Simulation summary

At the r2SCAN+rVV10 level, AgBiSnSeS<sub>2</sub> (space group P3m1) shows a bulk elastic modulus of 61 GPa. According to DFT-r2SCAN, ordered Ge<sub>0.9</sub>Si<sub>0.1</sub> (space group I-4m2) has a bulk elastic modulus of 74 GPa. At the DFT-r2SCAN level, BaSr3In8Ge15 (space group R3) shows a bulk elastic modulus of 46 GPa. According to DFT-r2SCAN, Ta3W2Al (space group P4/mmm) has a bulk elastic modulus of 220 GPa. At the DFT-r2SCAN level, YSc<sub>2</sub>ON<sub>2</sub> (space group P3m1) shows a bulk elastic modulus of 184 GPa. According to r2SCAN+rVV10, hexagonal antiperovskite Ba<sub>3</sub>SbN has a bulk elastic modulus of 31 GPa. At the r2SCAN+U level, La<sub>8</sub>Cu<sub>7</sub>O<sub>19</sub> (space group P-1) shows a bulk elastic modulus of 148 GPa. According to DFT-r2SCAN, RbHgZnF<sub>6</sub> (space group P4<sub>2</sub>/mmc) has a bulk elastic modulus of 75 GPa. According to DFT-r2SCAN, pyrite-type IrO<sub>2</sub> has a bulk elastic modulus of 321 GPa. At the r2SCAN+rVV10 level, TlBi<sub>2</sub>SbTe<sub>2</sub>I<sub>6</sub> (space group C2) shows a bulk elastic modulus of 11 GPa. At the r2SCAN+U level, Zn<sub>3</sub>MoO<sub>4</sub> (space group P-4m2) shows a bulk elastic modulus of 145 GPa. At the DFT-PBEsol level, Ti2Pt9Sn (space group P4/mmm) shows a bulk elastic modulus of 250 GPa. At the DFT-r2SCAN level, Ba<sub>4</sub>ZrAs<sub>4</sub> (space group P2<sub>1</sub>/c) shows a bulk elastic modulus of 34 GPa. At the r2SCAN+rVV10 level, Li2SrSiTe4 (space group P3121) shows a bulk elastic modulus of 27 GPa. At the DFT-r2SCAN level, PdIn (space group Pm-3m) shows a bulk elastic modulus of 134 GPa. At the DFT-r2SCAN level, ZnGaAlO<sub>4</sub> (space group Imma) shows a bulk elastic modulus of 204 GPa.